With r²SCAN+rVV10, for the best-conducting or the mean polarisation, we obtain for Cs₂In₇Sb (P4mm) (wavelength: 633, thickness: 10) (remark: above a zero of ε1 at 1.05 eV that is too damped to count) a lowest plasmon excitation energy (polarization-averaged or polarized along the best-conducting direction) of 9.42 eV. Calculations on InTaSe₂ (P6̄m2) (wavelength: 633, thickness: 10) with r²SCAN+rVV10, for the best-conducting or the mean polarisation (remark: above a zero of ε1 at 1.68 eV that is too damped to count) yield a lowest plasmon excitation energy (polarization-averaged or polarized along the best-conducting direction) of 8.78 eV. Calculations on Cu4Ge (I4/m) (wavelength: 633, thickness: 10) with r²SCAN, for the best-conducting or the mean polarisation yield a lowest plasmon excitation energy (polarization-averaged or polarized along the best-conducting direction) of 17.11 eV. Calculations on Sc₃Sb₂ (P4/nmm) (wavelength: 633, thickness: 10) with r²SCAN+rVV10, for the best-conducting or the mean polarisation (remark: above a zero of ε1 at 0.84 eV that is too damped to count) yield a lowest plasmon excitation energy (polarization-averaged or polarized along the best-conducting direction) of 15.49 eV. Calculations on Sc₄SeS₄ (I4/m) (wavelength: 633, thickness: 10) with r²SCAN, for the best-conducting or the mean polarisation yield a lowest plasmon excitation energy (polarization-averaged or polarized along the best-conducting direction) of 1.79 eV.